Computed values

When GeCSi6 in Cm is calculated with DFT (PBE) (remark: doubtful: the cell and its end members may not have kept one structure), the E_mix (ref. GeSi3 and CSi3, both C2/m) is -133.3 meV atom⁻¹.